Crystal, Symmetry, Case, Theory, Result
monoclinic CaV3O8, "C2/m, monoclinic", "(110)-oriented surface, 4.7 Å thick layer", r²SCAN+rVV10, theoretical band gap 0.87 eV
hexagonal FePt2, "P-62m, hexagonal", "(10-10)-oriented surface, 19.1 Å thick layer", DFT-PBEsol, net magnetic moment 1.28 μB per atom